DFT results

We ran HISS on V_O with added S near the a-HfO<sub>2</sub>/a-In<sub>2</sub>O<sub>3</sub> interface (at a depth of 1.0 Å in amorphous HfO<sub>2</sub> from interface 1) (remark: one site in one model; the same calculation in HSE06 missed its lab check) and found that its trap energy E<sub>T</sub> − E<sub>V</sub> for the +4/+2 transition, with respect to the a-In<sub>2</sub>O<sub>3</sub> valence band is 1.47 eV and its trap energy E<sub>T</sub> − E<sub>V</sub> for the +2/0 transition, with respect to the a-In<sub>2</sub>O<sub>3</sub> valence band is 2.24 eV.